reaction NbH3(Cp)* → NbH2(Cp)* + H* on Si-terminated NbSi2(10-12) | rev-vdW-DF2 (remark: the surface itself rearranges) | length of the breaking Nb-H bond in the transition state 2.59 Å | magnitude of the imaginary vibrational wavenumber at the saddle point, slab kept rigid 668 cm⁻¹ | net QTAIM charge on the adsorbate in the transition state -0.48 e | ZPE correction to Ea,fwd -0.06 eV